When an O atom (bonded to 2 In and 1 Ga; to 3 In and 1 Ga without the defect; 2.84 Å from the defect) at an O vacancy holding one H (charge +1; as H on metal; the missing O was bonded to 2 In and 2 Zn; nearest metals Zn at 1.7 Å, Zn at 2.0 Å, In at 2.1 Å, In at 3.0 Å and In at 3.5 Å) in a-InGaZnO4 obtained at a quenching rate of 270 K ps⁻¹ is calculated with HSE06 on r2SCAN geometries (remark: such values missed their lab check; a learned potential made the glass), the ¹⁷O quadrupolar coupling constant C_Q is 4.66 MHz. When CH3⁻ formation from gaseous NiPr2 by electron-induced ion-pair dissociation, leaving CH3CHNCH(CH3)2⁺ (parent molecule: diisopropylaminyl radical) is calculated with ωB97M-V//ωB97X-D3(BJ) (remark: not checked against measurements), the E_th (thermochemical, 0 K) is 9.20 eV. When gaseous Ir(acac)(CO)2 (acac: acetylacetonate) is calculated with PBE0-D3(BJ), the Ir-O bond length (central atom to ligand) is 2.024 Å, the Ir-C bond length (central atom to ligand) is 1.832 Å, the IAO charge on the central Ir is 0.55 e and the atoms-in-molecules (AIM) charge of the central Ir is 0.84 e. We ran DD-r2SCAN on the Nb_Zr defect in baddeleyite (zirconium(IV) oxide) (most favourable atomic arrangement for each defect charge) (remark: not checked against measurements) and found that its (+/0) defect level above the top of the valence band is 4.17 eV, its shift per unit pressure of the (+1/0) defect level measured from the valence band edge, E_T − E_V is 21 meV/GPa and its pressure coefficient of the (+1/0) transition level relative to the conduction band, as depth below the CBM is -19 meV/GPa. When an O vacancy with added H near the interface of SiO2 on the polar faces of GaN (interface 1, GaN (0001) (Ga face)/amorphous SiO2, d = 0.7 Å into the SiO2) is calculated with DFT-HSE06 (remark: one site in one model; not checked against measurements), the E_b(H) at constant q = +1 (vs. free H atom, E_b > 0 means bound) is 3.71 eV, the E_b(H) at constant q = 0 (vs. free H atom, E_b > 0 means bound) is 2.39 eV and the energy released on binding a free H atom with the Fermi level in the middle of the GaN band gap is 3.29 eV. When CH2C(O)O* → CH2* + CO2* on Cu(111) is calculated with r2SCAN+rVV10//rev-vdW-DF2 (remark: the same calculation in rev-vdW-DF2 missed its lab check), the transition-state energy relative to the adsorbed reactant is 1.25 eV. When one Cr atom on free-standing pristine monolayer 1H-WS2 (where it lands) is calculated with r2SCAN+rVV10 (remark: this method missed its lab check), the atom-to-midplane distance of the sheet is 3.21 Å. When the reaction O-BCl2* + H2O → O-BCl(OH)* + HCl (co-reactant's ligand exchange; following O-H* + BCl3 → O-BCl2* + HCl; the grafted B is bonded to one O of the surface) on hydroxylated α-cristobalite SiO2(101) with 4.9 single silanols per nm² (surface cell area 1.63 nm²) is calculated with RPBE//r2SCAN+rVV10 (remark: not checked against measurements), the binding energy before reaction (negative if bound) is -0.40 eV, the energy of the separated products relative to the separated reactants is -0.48 eV, the energy of the separated products relative to the separated reactants, at the best site found is -0.53 eV, the product-complex energy relative to the separated reactants (products adsorbed, not yet desorbed) is -0.66 eV and the energy of desorption of the gaseous product is 0.18 eV. We ran DFT-r2SCAN on H trapped at a vacancy of C in V2AlC (P63/mmc) (H next to 6 V, including the vacancy's formation, H taken from H2 gas, removed C referred to the pure element) (remark: not checked against measurements) and found that its energy of solution ΔE_sol (ZPE not included) is 1.76 eV and its dissolution energy including zero-point vibrational energy is 1.80 eV. We ran harmonic transition-state theory on r2SCAN+rVV10//rev-vdW-DF2 on the reaction CO* → C* + O* on Si-terminated PtSi(011) (axes b < a < c) (remark: the same calculation in rev-vdW-DF2 missed its lab check on barriers; the surface itself rearranges; a much lower path may exist) and found that its log10 of the forward rate coefficient in s⁻¹ at 200 °C is -13.4, its log10 of the forward rate coefficient in s⁻¹ at 300 °C is -9.0, its log10 of the forward rate coefficient in s⁻¹ at 400 °C is -6.0, its log10 of the reverse reaction rate per site in s⁻¹ at unit coverages and 300 °C is -1.6 and its log10 of the reaction probability per incident gas molecule at 300 °C is -18.0. We ran DFT-HSE06 on Tc on Hf's site in monoclinic HfO2 (net spin 0 μB at charge +3 and 1 μB at charge +2) (remark: such values missed their lab check) and found that its spectral width of the emission at T = 0 K (e⁻ capture, initial q = +3) is 0.51 eV. We ran harmonic transition-state theory on r2SCAN+rVV10//rev-vdW-DF2 on splitting of chemisorbed SiBrCl into adsorbed SiBr and a chlorine adatom on Si-terminated C54-type TiSi2(111) (remark: the same calculation in rev-vdW-DF2 missed its lab check on barriers; the saddle has no imaginary mode on a rigid slab; the surface itself rearranges) and found that its log10 of the forward rate coefficient in s⁻¹ at 200 °C is 5.8, its log10 of the forward rate coefficient in s⁻¹ at 300 °C is 7.0, its log10 of the forward rate coefficient in s⁻¹ at 400 °C is 7.8 and its log10 of the reverse reaction rate per site in s⁻¹ at unit coverages and 300 °C is 8.3. We ran r2SCAN with HSE06 band edges on the In_Te defect in alpha-tellurium(IV) oxide (remark: the host's gap may be too narrow; the carriers probably lie mostly on the host's atoms) and found that its (-/3-) defect level above the top of the valence band is 3.18 eV and its (-/3-) defect level below the bottom of the conduction band is 0.98 eV. We ran HSEsol on the Mg_Al defect in rhombohedral lanthanum aluminium oxide (R-3c, #167) (most favourable atomic arrangement for each defect charge) (remark: rough, as the host's stress is far from linear; the supercell may bias an open shell's anisotropy; not checked against measurements) and found that its change in formation energy per unit tensile biaxial strain in the (001) plane for charge state +1 with the Fermi level at the valence band maximum is -255 meV/%, its lowest slope of formation energy vs. tensile strain among defect orientations, uniaxial stress along [100], charge +1, Fermi level at the valence band maximum is -58 meV/% and its max ∂E_form/∂ε for [100] uniaxial stress, tension positive, maximum taken over orientations, charge state q = +1, ε_F = VBM is -32 meV/%. We ran DFT-HSE06 on Y on Si's site in diamond cubic Si (Fd-3m) (charge 0, spin 1/2, about C1 symmetry, nucleus: Si with 3 Si at 2.30 to 2.34 Å and 1 Y at 2.70 Å, 5.12 Å from the atom with the most spin) (remark: sensitive to the k-mesh; the isotropic part lacks core polarization) and found that its ²⁹Si A-tensor principal component of least magnitude is -10.0 MHz, its ²⁹Si principal hyperfine coupling constant (intermediate in magnitude) is -10.2 MHz and its silicon-29 hyperfine interaction along the principal axis of strongest coupling is -39.2 MHz. When S on O's site in HfSiO4 (I41/amd) is calculated with r2SCAN with HSE06 band edges (remark: a charge may not be stable; the host's gap may be too narrow; the carriers probably lie mostly on the host's atoms), the (+/0) defect level above the top of the valence band is 1.67 eV and the (+/0) defect level below the bottom of the conduction band is 5.57 eV.